Q: What does r²SCAN on HSE06 geometries give for F on O's site next to Ti on Mg's site in MgO in Fm-3m (charge 0, spin 3/2, about Cs symmetry, nucleus: Ti with 5 O at 2.22 to 2.23 Å and 1 F at 2.28 Å, part of the defect and with the most spin) (remark: transition-metal guests' couplings missed their lab check; the orbital term is left out, and may be large; in a test radical the isotropic part was over 25% off the all-electron value)?
A: The ⁴⁷Ti anisotropic hyperfine coupling b (A∥ = a + 2b) is -0.99 MHz.